Computed values

PBE run on D022-Ga₃Ti, -3% [110] uniaxial strain, lateral dimensions fixed finished: density of electronic states g(E) within roughly 0.2 eV on either side of the Fermi level = 0.346 states/eV per atom, Fermi-surface average of v_F = 5.743 10⁵ m/s, E_strained − E_unstrained = 12.87 meV per atom, tension-positive uniaxial stress = -8.589 GPa
r²SCAN+rVV10 run on orthorhombic Ga₂InN₂Sb (Imm2) finished: density of electronic states g(E) within roughly 0.2 eV on either side of the Fermi level = 0.165 states/eV per atom